At the PBEsol ΔSCF on r²SCAN+rVV10 geometries level, a C atom (bonded to 3 H and In; C-In 2.19 Å) of intact adsorbed InMe3 on amorphous HfO2 with 6.7 F per nm² (coverage 0.84 per nm²) (remark: its lab check passed, but had no case like this; one small patch, and a learned potential made the glass; the surface is metastable, as it has a lower form) shows a C 1s binding energy (referenced to the vacuum level of the adsorbate-free surface, calibrated to one measured line) of 289.22 eV. At the PBEsol ΔSCF on r²SCAN+rVV10 geometries level, a C atom (in C12H9Co2O6; bonded to C and 2 Co, and to Si of the surface) of reacted dicobalt hexacarbonyl tert-butylacetylene (split into C12H9Co2O6 (on N and Si) and H (on N)) on bare (0001)-oriented β-Si3N4 surface (areal coverage of 0.67 per square nanometer) (remark: its lab check passed, but had no case like this; the surface is metastable, as it has a lower form; other products may be lower) shows a C 1s binding energy (referenced to the vacuum level of the adsorbate-free surface, calibrated to one measured line) of 289.13 eV. According to r²SCAN ΔSCF on r²SCAN+rVV10 geometries, a C atom (in C4H10InO3; bonded to 2 H, O and C) of the adsorbed product of the step O-InEt2* + O3 → O-InEt(OOOEt)* (earlier: InEt3 binds at O-H and loses Et as C2H6) on α-cristobalite SiO2 (101) with silanol number αOH = 4.9 nm⁻² (single silanols) (areal coverage of 0.61 per square nanometer) (remark: its lab check passed, but had no case like this; the product may have lower forms) has a C 1s binding energy (referenced to the vacuum level of the adsorbate-free surface, calibrated to one measured line) of 291.89 eV.